Calculated properties

Formula, Space group, System, Method, Lowest optical phonon at the zone centre (negative if imaginary) [cm⁻¹], Mean electronic relative permittivity, Long-wavelength refractive index (mean over directions)
Li2LaAlO4, "I-42m, #121", "(110) biaxial strain, ε = +2.4%", r2SCAN+D3(BJ), 168.3, 3.530, 1.879